Simulation summary

We ran r²SCAN+rVV10 on rev-vdW-DF2 geometries on an ordered monolayer of the amine C12H27N (R-NH2 → RNH2*, R = dodecyl) on clean nickel (111) surface (coverage 3.85 molecules nm⁻², 1 per surface cell) (remark: this kind of calculation missed its lab check; such changes were mostly too negative) and found that its coating-induced work function change is -2.63 eV.